First-principles data

compound & space group & system & method & remark & result \\
\hline
Ti at the metal/ceramic-type coincidence boundary joining Cu(111) to the Si-terminated (111) face of 3C-SiC & - & 0.72 nm² of interface per solute atom, surface cell ratio 13:9, relative rotation 13.9°, residual SiC strain -1.4% / -1.4% & DFT (PBEsol) & the same calculation in r2SCAN missed its lab check; an idealized interface, with no sites tried inside the SiC; the conductor would break within itself first & Rice-Wang strengthening energy per solute atom (positive = strengthening, negative = embrittling), solute remaining on the Cu surface 0.71 eV \\
sapphire (Al₂O₃) & - & chlorine dopant on an oxygen site (Cl_{O}), charge state +1 & DFT (PBEsol) & - & smallest eigenvalue of the on-site force-constant matrix of Cl 8.9 eV/Å²; on-site force constant of Cl along the intermediate principal axis 20.4 eV/Å²; Cl self-force constant along the stiffest principal axis 28.4 eV/Å² \\
amorphous In-Ga-Zn oxide (In:Ga:Zn = 1:2:1) & - & O atom (bonded to 1 In and 3 Zn; 3.19 Å from the defect) at an O vacancy holding one H (charge +1; as H on metal; the missing O was bonded to 1 In, 1 Ga and 1 Zn; nearest metals Ga at 1.7 Å, Zn at 1.9 Å, In at 2.9 Å, Zn at 3.5 Å and Ga at 3.5 Å) & HSE06 on r²SCAN geometries & such values missed their lab check; a learned potential made the glass; includes a lasting rearrangement of the glass & ¹⁷O quadrupolar coupling constant C_Q -1.75 MHz \\
pristine (100) surface of TiN & - & reaction [C4H10N]* + MoCl5 → Cl* + [C4H10N]MoCl4 at a full inhibitor layer of butylamine (bound by BuNH2 → C4H10N* + ½ H2; 5.6 per nm²), 1.78 nm² periodic slab, gas held at 10 Pa & transition-state theory on optB88-vdW//r²SCAN+rVV10 & not checked against measurements; from a constrained structure, not a true saddle; the adsorbed precursor is ionized, so this holds only at about one per cell; the top may be a constrained point on the way into the layer; with estimated vibrations & Arrhenius Ea of the reaction from the adsorbed state at 400 °C 0.93 eV; decadic logarithm of the rate coefficient in s⁻¹ for reaction out of the adsorbed state at 400 °C 5.2 \\
zinc-blende AlP & F-43m & tin dopant on a phosphorus site (Sn_{P}) & HSE06 hybrid DFT & not checked against measurements & trap level Et − Ev (+/0) 0.69 eV; trap depth Ec − Et (+/0) 1.59 eV; trap level Et − Ev (0/-) 1.23 eV; trap depth Ec − Et (0/-) 1.05 eV \\
4H-SiC & P6₃mc & rhenium dopant on a silicon site (Re_{Si}), at the k site of Si, total magnetic moment 1 μ_B for q = +2 and 2 μ_B for q = +1 & HISS + one-dimensional multiphonon theory with HSE06 coupling & such values missed their lab check badly, and real capture can be far faster & direct MPE hole capture cross section at 300 K (initial charge +1) 7.4e-19 cm² \\
Rh & Fm-3m & carbon atoms inserted at random interstitial positions, defect-to-lattice-site ratio 2.9:100 & DFT (PBEsol) & - & root-mean-square displacement of atoms from their ideal lattice positions 0.05 Å; largest principal strain against the perfect crystal at equal volume (in any cell, uncertain by up to 2 points) 0.1 %; average CN (interstitial–Rh) 6 \\
formation of Al(CH₂)(CH₃)Cl and H₂O from Al(CH₃)₂Cl and OH via gas-phase abstraction & - & - & ωB97M-V//ωB97X-D3(BJ) & this method missed its lab check on activation energies; the saddle lies below the separated products & ΔH‡ (298 K, doublet path, vs. separated reactants) -103.0 kJ/mol \\
bixbyite In2O3 & Ia-3 & vacancy of In, charge 0, spin 1/2, on the In site with 6 O at a mean 2.19 Å, about C2 symmetry, nucleus: In with 5 O at 2.09 to 2.19 Å, 2.51 Å from the atom with the most spin, mean of 2 alike & HSE06 hybrid DFT & the isotropic part lacks core polarization & isotropic hyperfine coupling constant a_iso for ¹¹⁵In -29.0 MHz; b(¹¹⁵In) (A∥ = a + 2b) 0.59 MHz \\
Si0.5Ge0.5(100)-(2×1), with one H on each dimer atom & - & etch step H(g) → H (on the site's own Si), with the surface's Ge-Si parted (the first reaction of H• near the Si-Ge dimer bond of (*Ge)(*GeH)(*Si)SiH), at a site where one Si atom starts bonded to H at 1.49, Si at 2.36, Ge at 2.40, Ge at 2.45 Å, 1.22 nm² cell & r²SCAN+rVV10 & one random arrangement of the alloy & ZPE correction to the reaction energy (separated reactants → product) 0.20 eV \\
Cu/1T-SnS₂ monolayer with one upper-face S monovacancy (one Cu atom, no substrate) & - & adatom site after deposition from below & r²SCAN+rVV10 & - & Bader charge of Cu 0.47 e; site-projected moment of Cu (Hirshfeld scheme) 0.04 Bohr magnetons; N↑ − N↓ 1 Bohr magnetons; nearest-neighbor Cu–S distance 2.18 Å; nearest-neighbor Cu–Sn distance 2.64 Å \\
clean (0001) facet of Ru & - & reaction EtSH → SEt* + H* (by S-H scission; EtSH = ethanethiol), 1.01 nm² periodic slab, gas held at 10 Pa & transition-state theory on r²SCAN+rVV10 & this method missed its lab check on sticking probabilities; with estimated vibrations & Arrhenius Ea of the reaction from the adsorbed state at 250 °C 0.15 eV; log₁₀ of the Arrhenius prefactor for the surface reaction starting from the adsorbed state, in s⁻¹, at 250 °C 12.5; decadic logarithm of the rate coefficient in s⁻¹ for reaction out of the adsorbed state at 250 °C 11.1; decadic logarithm of the reverse reaction rate constant, k in s⁻¹, at 250 °C -3.1; lg of the reactive collision probability at the surface at 250 °C 0.0 \\
α-quartz GeO₂ & - & vacant oxygen site (Va_{O}), charge +1, spin 1/2, about C1 symmetry, nucleus: O with 2 Ge at 1.74 to 1.75 Å, 3.33 Å from the atom with the most spin & HSE06 hybrid DFT & this charge is never the stable one & smallest-magnitude principal value of the ¹⁷O hyperfine tensor -6.12 MHz; oxygen-17 hyperfine interaction tensor eigenvalue with the middle absolute value -6.16 MHz; principal component of A(¹⁷O) with the largest absolute value -8.76 MHz; core-polarization contribution to the ¹⁷O isotropic hyperfine coupling constant 0.41 MHz \\
β-Si3N4(0001) with 6.0 OH and 6.0 NH per nm² & - & MoCl5 adsorbed on a full inhibitor layer of (dimethylamino)trimethylsilane (bound by SiMe3(NMe2) + H* → SiC3H9* + C2H7N; 2.0 per nm²), less one molecule per cell,, 1.50 nm² cell, gas at 10 Pa & transition-state theory on optB88-vdW//r²SCAN+rVV10 & not checked against measurements; the slab has a lower form; with estimated vibrations & log10 of the equilibrium fractional coverage by the intact molecule at 400 °C, ignoring reactions -2.6 \\
N on O's site in amorphous In-Zn oxide (In:Zn = 1:3) & - & at an O site originally bonded to Zn at 1.92 Å, Zn at 2.15 Å, In at 2.17 Å, In at 2.43 Å & DD-PBE0 & a learned potential made the glass; not checked against measurements, and a related check on crystals missed; one site in one model; includes a lasting rearrangement of the glass & incorporation energy of ½N₂ into the O vacancy (initial charge 0, final charge -1, Fermi energy at the CBM, negative if exothermic) 0.38 eV; incorporation energy of ½N₂ into the O vacancy (initial charge +2, final charge -1, Fermi energy at the CBM, negative if exothermic) -0.10 eV \\
gaseous SnCl2(OH)2 & - & name: dichlorodihydroxotin & ωB97M-V//ωB97X-D3(BJ) & not checked against measurements & vertical IE 12.01 eV; adiabatic IE 10.89 eV; EA_v 0.64 eV; EA_ad 2.01 eV; anion vertical detachment energy 3.57 eV \\